formula	case	theory	remark	magnitude of the difference between its faces' vacuum levels [eV]
a free-standing (110) film of 4 cation layers cut from non-polar orthorhombic (Pbcn) Hf0.5Zr0.5O2	indexed on a 5.0 × 5.7 × 5.2 Å cell, Hf and Zr in alternate planes, with 2 H2O taken up on each face per 39 Å² cell	PBEsol on r2SCAN+rVV10 geometries	not checked against measurements; sensitive to the arrangement of H	0.00